formula	space group	theory	remark	result
rock-salt lutetium monotelluride	Fm-3m	DFT (r2SCAN)	with spin-orbit coupling	energy relative to competing phases 92 meV/atom
KV3Se3	P21/m	DFT (r2SCAN)	-	energy relative to competing phases 22 meV/atom; total DOS at the Fermi energy 0.37 per eV per atom
Mo3Si4	I4/mmm	DFT (r2SCAN)	-	energy relative to competing phases 250 meV/atom; atomisation energy per atom 5.28 eV atom⁻¹; total DOS at the Fermi energy 0.63 per eV per atom
NaPrTe2	R-3m	r2SCAN+rVV10	-	energy relative to competing phases -68 meV/atom